First-principles data

DFT-PBEsol predicts that Ta$_3$NbCo$_8$Al$_4$ in Pm$\bar{3}$m has a net magnetic moment μ of 0.49 Bohr magnetons per atom.
DFT-PBEsol predicts that Ca2CuF8 in C2/m has a net magnetic moment μ of 0.09 Bohr magnetons per atom.